Computed values

## InP, pair made of an In vacancy and P-site S (V_In–S_P), defect charge 0, total spin 1, approximate point group Cs
DD-PBE0 on HSE06 geometries results
remark: such values missed their lab check; the ground state is unsure; not corrected for spin contamination; values under 150 MHz may be the supercell's
axial ZFS DSS from the spin-spin interaction alone: -887 MHz
magnitude of the transverse zero-field splitting from dipolar spin-spin coupling alone: 112 MHz

## monoclinic ZrO2, pair made of O-site N and O-site N (N_O–N_O), charge +2, spin 1, on the O site with 3 Zr at a mean 2.09 Å and the O site with 3 Zr at a mean 2.09 Å, about C1 symmetry
HSE06 results
remark: such values missed their lab check; the ground state is unsure; not corrected for spin contamination; values under 150 MHz may be the supercell's
axial ZFS DSS from the spin-spin interaction alone: 17696 MHz
magnitude of the transverse zero-field splitting from dipolar spin-spin coupling alone: 65 MHz

## alpha-Al2O3 (R-3c), pair made of Al-site Zn and O-site C (Zn_Al–C_O), spin-1 center in the -1 charge state, symmetry close to C1
HSE06 results
remark: such values missed their lab check; not corrected for spin contamination
axial ZFS DSS from the spin-spin interaction alone: 20312 MHz
magnitude of the transverse zero-field splitting from dipolar spin-spin coupling alone: 192 MHz

## rutile SnO2 (P42/mnm), Cd on Sn's site, charge 0, spin 1, about D2h symmetry
r²SCAN on HSE06 geometries results
remark: such values missed their lab check; not corrected for spin contamination; values under 150 MHz may be the supercell's
axial ZFS DSS from the spin-spin interaction alone: -927 MHz
magnitude of the transverse zero-field splitting from dipolar spin-spin coupling alone: 9 MHz

## AlN, pair made of a native N interstitial and Al-site Ga (N_i–Ga_Al), defect charge +1, total spin 1, approximate point group Cs
r²SCAN on HSE06 geometries results
remark: such values missed their lab check; not corrected for spin contamination; values under 150 MHz may be the supercell's
axial ZFS DSS from the spin-spin interaction alone: 19104 MHz
magnitude of the transverse zero-field splitting from dipolar spin-spin coupling alone: 55 MHz

## wurtzite GaN (P63mc), N on Ga's site, charge -2, spin 1, about C1 symmetry
r²SCAN on HSE06 geometries results
remark: such values missed their lab check; the state is in doubt; the ground state is unsure; not corrected for spin contamination
axial ZFS DSS from the spin-spin interaction alone: 22024 MHz
magnitude of the transverse zero-field splitting from dipolar spin-spin coupling alone: 756 MHz

## cubic diamond (C), Sn–vacancy pair (V_C–Sn_C), q = 0, S = 1, approximate D3d symmetry
r²SCAN on HSE06 geometries results
remark: such values missed their lab check; not corrected for spin contamination
axial ZFS DSS from the spin-spin interaction alone: 1048 MHz
magnitude of the transverse zero-field splitting from dipolar spin-spin coupling alone: 0.00 MHz